Calculated properties

* orthorhombic MnAl2Te4 [Fmm2], Ag_{Mn} defect, 1-in-4 replacement: DFT (PBEsol) substitution energy -0.1 eV